Simulation summary

According to LDA, Ca-doped m-Hf0.25Zr0.75O2 (P21/c), 6.25 cat% Ca, with 3.12% compensating O vacancies (zero pressure, one Zr23Hf7Ca2O62 SQS) (remark: not checked against measurements) has an orientationally averaged ε∞ of 5.07.
According to HSE06, polar o-HfO2 co-doped on the cation sublattice with Mg (6.25%) and Nb (12.5%) (zero pressure, one Hf26Nb4Mg2O64 SQS) (remark: not checked against measurements) has an orientationally averaged ε∞ of 4.53.
At the HSE06 level, (Al, P) co-doped monoclinic Hf0.5Zr0.5O2 (P21/c) with 6.25% Al and 6.25% P on the cation sites (zero pressure, one Hf14Zr14Al2P2O64 SQS) (remark: not checked against measurements; a more distorted form of the stress-free monoclinic phase is lower) shows an orientationally averaged ε∞ of 4.18.
At the LDA level, tetragonal (P42/nmc) ZrO2 with La on 12.5% of the cation sites and Mo on 6.25% of the cation sites (stress-free, one quasi-random Zr26La4Mo2O64 cell) (remark: not checked against measurements; the tetragonal cell is distorted, and is tetragonal only on average) shows an orientationally averaged ε∞ of 5.67.
At the r2SCAN level, polar orthorhombic (Pca21) Hf0.5Zr0.5O2 with Y on 12.5% of the cation sites and Mo on 6.25% of the cation sites (stress-free, one quasi-random Hf13Zr13Y4Mo2O64 cell) (remark: not checked against measurements) shows an orientationally averaged ε∞ of 4.94.
According to r2SCAN, 3.12 cat.% Sr-doped tetragonal ZrO2 (P42/nmc) with 1.56% compensating plus 1.56% uncompensated vacancies on the O sites (zero pressure, one Zr31SrO62 SQS) (remark: not checked against measurements) has an orientationally averaged ε∞ of 5.19.
At the LDA level, (Ca, W) co-doped monoclinic Hf0.5Zr0.5O2 (P21/c) with 3.12% Ca and 3.12% W on the cation sites (zero pressure, one Hf15Zr15CaWO64 SQS) (remark: not checked against measurements) shows an orientationally averaged ε∞ of 5.21.
At the PBEsol level, Al/V co-doped tetragonal Hf0.5Zr0.5O2 (P42/nmc) with 9.38% Al and 9.38% V on the cation sites (zero pressure, one Hf13Zr13Al3V3O64 SQS) (remark: not checked against measurements; the tetragonal cell is distorted, and is tetragonal only on average) shows an orientationally averaged ε∞ of 5.41.